## BiCeCl2O2 [#99]
r2SCAN+U results
energy above hull: 8 meV/atom
density: 6.60 g/cm³

## AgLaSi2 [#11]
r2SCAN results
mean interband ε2 from 800 to 2500 nm: 28